First-principles data

Within SevenNet-l3i5 (machine-learned potential), rhombohedral GaO₆Y₃ (space group R3) is found to have a V/N of 13.5 Å³/atom.